r²SCAN+SOC predicts that Ge substituting for Te in wurtzite CdTe (P63mc) (1 in 18) (remark: doubtful: it includes the strain energy of another functional's geometry) has a substitutional energy of 3.2 eV.

PET-OMat-S (machine-learned potential) gives Cd$_{\mathrm{Zn}}$ in stannite CZGeS (I-42m, No. 121) (1 of 5 replaced) a substitutional energy of 0.4 eV.

r²SCAN+D3(BJ)-ATM predicts that Ru$_{\mathrm{Ir}}$ in TaIr$_2$Cu (I4/mmm, No. 139) (1 of 16 replaced) has a substitutional energy of 0.9 eV.

MACE-MPA-0 (machine-learned potential) gives P$_{\mathrm{O}}$ in Ba$_2$PtInO$_6$ (Fm-3m, No. 225) (1 of 24 replaced) a substitutional energy of 4.6 eV.

r²SCAN+SOC gives Mo substituting for Nb in NbGe2 (P3212) (1 in 9) (remark: doubtful: it includes the strain energy of another functional's geometry) a substitutional energy of 0.9 eV.

MACE-MPA-0 (machine-learned potential) gives Tl substituting for Al in ScFe2Al4 (I4/mmm) (1 in 16) a substitutional energy of 1.9 eV.

vdW-DF2 predicts that As$_{\mathrm{Te}}$ (site 4 of 4) in Pb$_4$SnSTe$_4$ (Cm, No. 8) (1 of 12 replaced) has a substitutional energy of 1.3 eV.

rVV10 predicts that P substituting for Se (site 2 of 3) in TaWSSe3 (P-3m1) (1 in 18) has a substitutional energy of 1.2 eV.

PET-OMAD-S (machine-learned potential) gives Ga$_{\mathrm{Sn}}$ in Hf$_2$SnGeO$_8$ (Cmm2, No. 35) (1 of 4 replaced) a substitutional energy of 0.7 eV.

HSE gives S$_{\mathrm{O}}$ (site 5 of 6) in bismuth tetratitanate (P-1, No. 2) (1 of 22 replaced) a substitutional energy of 4.1 eV.

HSE predicts that C$_{\mathrm{B}}$ (site 1 of 2) in Ga$_2$AlB$_2$As$_5$ (Cm, No. 8) (1 of 12 replaced) (remark: doubtful: it includes the strain energy of another functional's geometry) has a substitutional energy of 3.3 eV.

HSE predicts that Ca$_{\mathrm{Mg}}$ (next to 2 Ir, 5 La, 4 Mg and 1 Rh) in Mg$_4$La$_2$IrRh (Amm2, No. 38) (1 of 12 replaced) has a substitutional energy of 0.6 eV.

r²SCAN gives Au$_{\mathrm{Cd}}$ (site 1 of 3) in Cd$_3$ZnSSe$_3$ (Pm, No. 6) (1 of 12 replaced) a substitutional energy of 2.4 eV.

GGA-PBEsol predicts that Bi$_{\mathrm{Si}}$ in WSi (P4/nmm, No. 129) (1 of 16 replaced) has a substitutional energy of 4.1 eV.

PET-OMat-S (machine-learned potential) gives Co$_{\mathrm{Ni}}$ (14-fold site) in trinickel boride (Cmcm, No. 63) (1 of 18 replaced) a substitutional energy of 0.3 eV.

AM05 predicts that Ni substituting for Al (next to 2 Al and 10 Pt) in Pt5Al3 (Pbam) (1 in 12) (remark: doubtful: it includes the strain energy of another functional's geometry) has a substitutional energy of 1.9 eV.

PET-OMat-S (machine-learned potential) gives Ni$_{\mathrm{Rh}}$ in La$_6$RhCo (R-3, No. 148) (1 of 4 replaced) a substitutional energy of 1.1 eV.

PET-OMAD-S (machine-learned potential) gives In substituting for Al in TiAuAl (I4mm) (1 in 9) a substitutional energy of 0.8 eV.

GGA-PBEsol gives Cr$_{\mathrm{W}}$ in tungsten diphosphide (Cmc2$_1$, No. 36) (1 of 12 replaced) a substitutional energy of 0.1 eV.

GGA-PBEsol predicts that S$_{\mathrm{N}}$ in Ti$_4$ZnInN$_2$ (P-6m2, No. 187) (1 of 8 replaced) has a substitutional energy of 2.2 eV.

SCAN+rVV10 predicts that Hf$_{\mathrm{Nb}}$ (site 2 of 2) in NbRh (Pmma, No. 51) (1 of 12 replaced) (remark: doubtful: it includes the strain energy of another functional's geometry) has a substitutional energy of -0.6 eV.

vdW-DF-cx gives Zn$_{\mathrm{Al}}$ in chalcopyrite lithium aluminum ditelluride (1 of 10 replaced) (remark: doubtful: it includes the strain energy of another functional's geometry) a substitutional energy of 1.5 eV.

r²SCAN+D4+SOC predicts that Cd substituting for In in Ag5In (R32) (1 in 4) (remark: doubtful: it includes the strain energy of another functional's geometry) has a substitutional energy of 0.0 eV.

r²SCAN gives vanadium incorporated on the Ta sublattice in a sheet of tantalum(IV) telluride (1 of 12 replaced) (remark: doubtful: the cells may be in different spin or electronic states, so their differences needn't come from the stated change) a substitutional energy of -0.7 eV.

OFR2 predicts that Ta$_{\mathrm{Al}}$ in NiAs-type aluminium arsenide (1 of 18 replaced) (remark: doubtful: it includes the strain energy of another functional's geometry) has a substitutional energy of 0.4 eV.

HSE gives N$_{\mathrm{O}}$ in Ca$_3$ZnO (R-3m, No. 166) (1 of 7 replaced) a substitutional energy of 3.5 eV.

HSE gives F$_{\mathrm{O}}$ in Y$_4$O (Pm-3m, No. 221) (1 of 8 replaced) (remark: doubtful: it includes the strain energy of another functional's geometry) a substitutional energy of 0.4 eV.

PET-MAD-S 1.6 (machine-learned potential) predicts that Y substituting for Sr in Sr3Ni4Cu4 (I-42m) (1 in 9) has a substitutional energy of -0.5 eV.

r²SCAN predicts that As$_{\mathrm{Si}}$ (next to 3 Co and 1 Ni) in TaCoNiSi$_3$ (R3m, No. 160) (1 of 12 replaced) has a substitutional energy of 0.9 eV.

r²SCAN gives Ga$_{\mathrm{Si}}$ (site 3 of 8) in Si$_8$CGe$_7$ (Pm, No. 6) (1 of 16 replaced) a substitutional energy of 0.5 eV.

r²SCAN predicts that Cu$_{\mathrm{Co}}$ in CoNi$_3$Al$_4$ (C2/m, No. 12) (1 of 4 replaced) (remark: doubtful) has a substitutional energy of 0.7 eV.

HSE gives vanadium incorporated on the Ti sublattice in TiMo$_2$Si$_2$C$_5$ (R3m, No. 160) (1 of 4 replaced) a substitutional energy of 0.2 eV.